Computed values

formula, symmetry, case, method, work function Φ [eV]
rhombohedral Al4Co3 (0001) surface, R-3m, 6.4 Å slab, r²SCAN, 4.4